Within PET-MAD-S 1.6 (machine-learned potential), rhombohedral BaCaF₄ (R3̄m) (+1% (0001) biaxial strain) is found to have a mean atomic volume of 17 Å^3/atom.
Within PET-OMat-S (machine-learned potential), trigonal InBSb₂ (P3m1) is found to have a mean atomic volume of 26 Å^3/atom.
cubic cesium hexafluorosilicate (Cs₂SiF₆) (Fm3̄m) was studied in CHGNet 0.3.0 (machine-learned potential), where its min. optical phonon freq. at Γ (imag. as negative) equals 62.78 cm⁻¹.
trigonal Zn₄SSe₂Te (P3m1) (+0.8% (0001) biaxial strain) was studied in PBE, where its harmonic average of the effective mass of holes over crystal directions equals 0.250 mₑ.
monoclinic In₂Y₃Al₃N₈ (Cm) was studied in PBEsol, where its electron effective mass equals 0.24 mₑ.
InAl5N3As3 (P3m1) (at 4 GPa) was studied in PBE+D3(BJ), where its DOS near EF (about ±0.4 eV) equals 0.219 states/eV per atom.
Within GFN1-xTB (tight binding), hexagonal-diamond germanium (-2% (0001) biaxial strain) is found to have a min. optical phonon freq. at Γ (imag. as negative) of 46.09 cm⁻¹.
Within PBEsol, trigonal In₂AlAs₃ (P3m1) is found to have a mean atomic volume of 26 Å^3/atom.